Relaxed structures from a DFT study of the gas-phase protolysis Ga(C2H5)3 + PH3 → Ga(C2H5)2(PH2) + C2H6

They can include metastable forms and fragments. Learned potentials proposed many of the starting structures.

A free molecule (4 C, 1 Ga, 12 H and 1 P atoms, singlet), relaxed in ωB97X-D3(BJ):
18
pbc="F F F"
Ga 0.034 0.058 -0.054
C 1.376 -1.186 -0.791
H 1.831 -1.738 0.051
H 2.196 -0.569 -1.202
C 0.847 -2.154 -1.853
H 1.639 -2.808 -2.257
H 0.059 -2.81 -1.446
H 0.401 -1.616 -2.705
C 0.449 1.379 1.352
H 0.9 0.84 2.204
H 1.258 2.023 0.963
C -0.741 2.226 1.813
H -1.192 2.78 0.974
H -1.539 1.6 2.245
H -0.457 2.967 2.579
P -2.073 0.095 -1.002
H -2.778 0.225 0.221
H -2.21 -1.313 -1.094

The reactants' complex (6 C, 1 Ga, 18 H and 1 P atoms, singlet), relaxed in ωB97X-D3(BJ):
26
pbc="F F F"
Ga 0.296 -0.134 -0.462
C 0.557 -2.057 -0.004
H -0.421 -2.568 0.031
H 1.105 -2.533 -0.837
C 1.32 -2.277 1.307
H 0.789 -1.836 2.171
H 1.474 -3.344 1.545
H 2.315 -1.802 1.281
C -1.113 0.354 -1.784
H -0.698 0.2 -2.796
H -1.328 1.436 -1.718
C -2.405 -0.456 -1.628
H -3.176 -0.189 -2.372
H -2.865 -0.308 -0.633
H -2.219 -1.538 -1.725
C 1.797 1.138 -0.148
H 2.537 0.995 -0.956
H 2.326 0.87 0.783
C 1.357 2.606 -0.107
H 0.856 2.905 -1.042
H 0.633 2.795 0.708
H 2.197 3.306 0.052
P -1.062 0.486 1.658
H -1.915 -0.477 2.238
H -1.979 1.556 1.61
H -0.376 0.87 2.83
